Task: estimate the HSE06 result for Ga4SnAs2Se (space group I-42m).
Answer: calculated minimum direct energy gap 0.95 eV

Task: estimate the HSE06 result for lithium strontium germanate (space group I4̄2m).
Answer: calculated minimum direct energy gap 6.11 eV and calculated band gap with SOC 6.04 eV